First-principles data

| Compound | System | Method | Remark | Result |
|---|---|---|---|---|
| amorphous In-Ga mixed oxide with a molar In-to-Ga ratio of 1:1 | O atom (bonded to 1 In and 2 Ga; 2.50 Å from the defect) at an O vacancy holding one H (charge -1; as H on metal; the missing O was bonded to 2 In and 1 Ga; nearest metals Ga at 1.5 Å, In at 1.8 Å, In at 2.3 Å, Ga at 3.0 Å and Ga at 3.3 Å) | LAK on r2SCAN geometries | such values missed their lab check; a learned potential made the glass; it may ionize in a larger cell; metals trap two of the electrons, and in HSE06 such forms are almost never as stable as charge +1 | NQCC C_Q for ¹⁷O 4.94 MHz |
| amorphous In-Zn mixed oxide with a molar In-to-Zn ratio of 1:5 | O atom (bonded to 2 In and 2 Zn; to 1 In and 3 Zn without the defect; 2.86 Å from the defect) at an O vacancy (charge 0; the missing O was bonded to 1 In and 3 Zn; nearest metals Zn at 1.3 Å, Zn at 1.5 Å, Zn at 2.1 Å, In at 2.6 Å and In at 3.4 Å) | HSE06 on r2SCAN geometries | such values missed their lab check; a learned potential made the glass; includes a lasting rearrangement of the glass | NQCC C_Q for ¹⁷O 5.12 MHz |
| amorphous In-Ga mixed oxide with a molar In-to-Ga ratio of 3:1 | O atom (bonded to 3 In at 2.01 to 2.05 Å), melt-quench model no. 5, without defects | DFT-r2SCAN | such values missed their lab check; a learned potential made the glass | NQCC C_Q for ¹⁷O 5.00 MHz; quadrupolar asymmetry parameter η_Q 0.36 |
| a-InGaZnO4 (cooling rate 3 K/ps) | O atom (bonded to 2 In and 1 Ga; 3.13 Å from the defect) at interstitial H (charge +1; as a hydroxyl; nearest metals In at 2.6 Å, In at 2.6 Å, In at 2.6 Å, Zn at 2.7 Å and Zn at 3.0 Å) | HSE06 on r2SCAN geometries | such values missed their lab check; a learned potential made the glass | NQCC C_Q for ¹⁷O 5.17 MHz |
| amorphous In-Zn mixed oxide with a molar In-to-Zn ratio of 1:3 | O atom (bonded to 1 In and 3 Zn at 1.95 to 2.08 Å) (the lower in coupling of 2 such), melt-quench model no. 5, without defects | DFT-r2SCAN | such values missed their lab check; a learned potential made the glass | NQCC C_Q for ¹⁷O 1.62 MHz; quadrupolar asymmetry parameter η_Q 0.59 |
| amorphous Ga-Zn mixed oxide with a molar Ga-to-Zn ratio of 1:5 | O atom (bonded to 4 Zn at 1.93 to 1.99 Å), melt-quench model no. 4, without defects | HSE06 on r2SCAN geometries | such values missed their lab check; a learned potential made the glass | NQCC C_Q for ¹⁷O 1.19 MHz |
| amorphous Ga-Zn mixed oxide with a molar Ga-to-Zn ratio of 2:1 | O atom (bonded to 3 Ga; 3.09 Å from the defect) at an O vacancy holding one H (charge +1; as H on metal; the missing O was bonded to 3 Ga; nearest metals Ga at 1.8 Å, Ga at 1.9 Å, Ga at 2.9 Å, Ga at 3.5 Å and Zn at 3.5 Å) | LAK on r2SCAN geometries | such values missed their lab check; a learned potential made the glass | NQCC C_Q for ¹⁷O 5.07 MHz |
| a-InGaZnO (In:Ga:Zn = 1:4:1) | O atom (bonded to 2 Ga and 1 Zn; 2.88 Å from the defect) at an O vacancy (charge +2; the missing O was bonded to 3 Ga; nearest metals Ga at 2.4 Å, Ga at 2.7 Å, Ga at 2.9 Å, Ga at 3.3 Å and Ga at 3.5 Å) | LAK on r2SCAN geometries | such values missed their lab check; a learned potential made the glass | NQCC C_Q for ¹⁷O 3.54 MHz |
| amorphous In-Ga-Zn oxide (In:Ga:Zn = 2:3:1) | O atom (bonded to 3 In and 1 Zn at 1.98 to 2.20 Å), defect-free, quenched sample 5 | HSE06 on r2SCAN geometries | such values missed their lab check; a learned potential made the glass | NQCC C_Q for ¹⁷O -2.04 MHz |
| amorphous In-Ga mixed oxide with a molar In-to-Ga ratio of 1:2 | O atom (bonded to 2 In and 1 Ga; to 2 In and 2 Ga without the defect; 3.32 Å from the defect) at an O vacancy (charge +2; the missing O was bonded to 1 In and 2 Ga; nearest metals Ga at 2.1 Å, Ga at 2.2 Å, In at 2.9 Å, In at 3.3 Å and Ga at 3.4 Å) | HSE06 on r2SCAN geometries | such values missed their lab check; a learned potential made the glass | NQCC C_Q for ¹⁷O 3.31 MHz |
| a-InGaZnO (In:Ga:Zn = 3:2:1) | O atom (bonded to 1 In, 1 Ga and 1 Zn at 1.82 to 2.31 Å), melt-quench model no. 5, without defects | DFT-r2SCAN | such values missed their lab check; a learned potential made the glass | NQCC C_Q for ¹⁷O 4.06 MHz; quadrupolar asymmetry parameter η_Q 0.83 |
| amorphous In-Ga mixed oxide with a molar In-to-Ga ratio of 1:5 | O atom (bonded to 3 Ga; 3.66 Å from the defect) at interstitial H (charge -1; as a hydroxyl; nearest metals Ga at 2.6 Å, In at 2.7 Å, Ga at 2.8 Å, Ga at 3.1 Å and Ga at 3.2 Å) | LAK on r2SCAN geometries | such values missed their lab check; a learned potential made the glass; metals trap two of the electrons, and in HSE06 such forms are almost never as stable as charge +1; includes a lasting rearrangement of the glass | NQCC C_Q for ¹⁷O 5.21 MHz |
| a-InGaZnO (In:Ga:Zn = 2:1:3) | O atom (bonded to 1 In, 1 Ga and 2 Zn; 3.03 Å from the defect) at an O vacancy with one H 2.2 Å away (charge -1; as H on metal; the missing O was bonded to 1 Ga and 2 Zn; the metals nearest to the vacant site are In at 1.6 Å, In at 1.8 Å, Ga at 2.5 Å, Zn at 2.6 Å and Zn at 3.2 Å) | LAK on r2SCAN geometries | such values missed their lab check; a learned potential made the glass; the structure isn't a minimum in HSE06; metals trap two of the electrons, and in HSE06 such forms are almost never as stable as charge +1; includes a lasting rearrangement of the glass | NQCC C_Q for ¹⁷O 2.50 MHz |
| amorphous Ga-Zn oxide (Ga:Zn = 5:1) | O atom (bonded to 3 Ga and 1 Zn; to 2 Ga and 1 Zn without the defect; 2.42 Å from the defect) at an O vacancy holding one H (charge -1; as H on metal; the missing O was bonded to 2 Ga and 1 Zn; nearest metals Ga at 1.6 Å, Ga at 1.6 Å, Zn at 2.3 Å, Ga at 2.9 Å and Ga at 3.1 Å) | HSE06 on r2SCAN geometries | such values missed their lab check; a learned potential made the glass; metals trap two of the electrons | NQCC C_Q for ¹⁷O 3.86 MHz |
| amorphous In-Zn oxide (In:Zn = 1:2) | O atom (bonded to 2 In and 2 Zn; 3.37 Å from the defect) at interstitial H (charge +1; as a hydroxyl; nearest metals In at 2.5 Å, In at 2.5 Å, In at 2.6 Å, In at 2.7 Å and In at 3.5 Å) | LAK on r2SCAN geometries | such values missed their lab check; a learned potential made the glass; includes a lasting rearrangement of the glass; the sign means little, as η is near 1 | NQCC C_Q for ¹⁷O -1.84 MHz |
| a-InGaZnO (In:Ga:Zn = 4:1:1) | O atom (bonded to 3 In and 1 Zn at 2.07 to 2.19 Å), melt-quench model no. 5, without defects | DFT-r2SCAN | such values missed their lab check; a learned potential made the glass; the sign means little, as η is near 1 | NQCC C_Q for ¹⁷O 1.94 MHz; quadrupolar asymmetry parameter η_Q 0.95 |